DFT results

| formula | space group | system | theory | remark | result |
|---|---|---|---|---|---|
| Na₂InBiI₆ | #146 | neutral point defect Vac(Na) (site 2 of 2), 40-atom cell, chemical potentials of the pure elements | r2SCAN meta-GGA | - | formation energy 2.9 eV |
| Fe₃GaSn₂ | #191 | neutral point defect Vac(Ga), simulation box of 36 atoms | r2SCAN meta-GGA | doubtful: the moment doesn't fit the electron count, so bands are partly filled on this k-mesh | total spin magnetic moment of the cell 1.426 μ_B; highest spin moment of any atom 2.645 μ_B |